NbVMoSi (Ama2)
functional: PET-OMat-S (machine-learned potential)
transverse elastic wave velocity in the polycrystal: 3.611 km/s
θ_D from the mean sound velocity: 487.2 K

InCuTeS (#9)
functional: PET-OMat-S (machine-learned potential)
transverse elastic wave velocity in the polycrystal: 1.987 km/s
θ_D from the mean sound velocity: 223.5 K

RuMoTa4C2N4 (#8)
functional: PET-OMAD-S (machine-learned potential)
transverse elastic wave velocity in the polycrystal: 2.520 km/s
θ_D from the mean sound velocity: 375.5 K

Rh8W3V (#12)
functional: PET-MAD-S 1.6 (machine-learned potential)
transverse elastic wave velocity in the polycrystal: 2.617 km/s
θ_D from the mean sound velocity: 359.7 K

ordered Y2OsNiSi0.5Ge3.5 (#8)
functional: PET-OMat-S (machine-learned potential)
transverse elastic wave velocity in the polycrystal: 1.857 km/s
θ_D from the mean sound velocity: 234.7 K

ZrMgLiNaSe4 (#10)
functional: MACE-MPA-0 (machine-learned potential)
transverse elastic wave velocity in the polycrystal: 2.346 km/s
θ_D from the mean sound velocity: 275.6 K

Pt3Fe2Mo (#123)
functional: GGA-PBEsol
transverse elastic wave velocity in the polycrystal: 2.857 km/s
θ_D from the mean sound velocity: 393.9 K

Cu7Pt2Co3 (#10)
functional: EAM (force field)
transverse elastic wave velocity in the polycrystal: 2.182 km/s
θ_D from the mean sound velocity: 321.7 K

ordered Cd0.25Hg0.25Zn0.5Te0.25Se0.75 (#6)
functional: GAM
transverse elastic wave velocity in the polycrystal: 1.659 km/s
θ_D from the mean sound velocity: 177.6 K

Bi3InSe6 (Cmc21)
functional: GGA-PBEsol
transverse elastic wave velocity in the polycrystal: 1.515 km/s
θ_D from the mean sound velocity: 166.4 K

ordered Hf0.5Zr0.5Ta2AlC4 (#1)
functional: MACE-MPA-0 (machine-learned potential)
transverse elastic wave velocity in the polycrystal: 3.919 km/s
θ_D from the mean sound velocity: 577.2 K

In4TaNb3O16 (C2)
functional: MACE-MPA-0 (machine-learned potential)
transverse elastic wave velocity in the polycrystal: 3.030 km/s
θ_D from the mean sound velocity: 434.0 K

ordered Sr0.25Ca0.75Ag2 (#5)
functional: PET-OMAD-S (machine-learned potential)
transverse elastic wave velocity in the polycrystal: 1.725 km/s
θ_D from the mean sound velocity: 203.2 K

Al8Pt4IrCo (#12)
functional: MACE-MPA-0 (machine-learned potential)
transverse elastic wave velocity in the polycrystal: 2.769 km/s
θ_D from the mean sound velocity: 372.1 K

Rb2CaBr4 (C2/m)
functional: LDA
transverse elastic wave velocity in the polycrystal: 1.780 km/s
θ_D from the mean sound velocity: 185.2 K

V2AuCuAg4Te8 (#119)
functional: PET-OMat-S (machine-learned potential)
transverse elastic wave velocity in the polycrystal: 1.116 km/s
θ_D from the mean sound velocity: 117.2 K